Q: What does GGA-PBEsol give for GaHfP2F (Amm2)?
A: The volume is 18.6 Å³ per atom.